First-principles data

According to SOGGA, a (110)-oriented IrCr₅ surface [P4/mmm, No. 123] (6.0 Å film) (remark: doubtful) has a workfunction of 5.01 eV.
According to HSE, a (112̄0)-oriented PtCaP surface [P6̄m2, No. 187] (22.1 Å film) has a workfunction of 4.02 eV.
According to v2-sregTM, a (101)-oriented AlAg₂ surface [P4/nmm, No. 129] (11.1 Å film) has a workfunction of 4.27 eV.
According to GGA-PBEsol, a (0001)-oriented plutonium(III) chloride surface [P6₃/m, No. 176] (6.2 Å film) (remark: doubtful) has a workfunction of 5.15 eV.
According to r²SCAN, a (001)-oriented WNb₂ surface [I4/mmm, No. 139] (19.4 Å film) has a workfunction of 3.87 eV.
At the r²SCAN level, an ultrathin sheet of Nb₂PdS₂Se₄ [C2/m, No. 12] (1 layer) shows a workfunction of 5.45 eV.
According to GGA-PBEsol, the (100) surface of HfNi2Si2 [P4/nmm] (3.7 Å film) has a workfunction of 4.49 eV.
According to HSE, a (010)-oriented ZnNi₂Sc₂ surface [Immm, No. 71] (5.1 Å film) has a workfunction of 3.55 eV.